First-principles data

Calculations on rock-salt scandium monoselenide [Fm-3m] with PBEsol yield a density of states within about 0.2 eV of the Fermi energy of 0.591 states/eV per atom and a ⟨vF⟩ of 6.700 10⁵ m/s.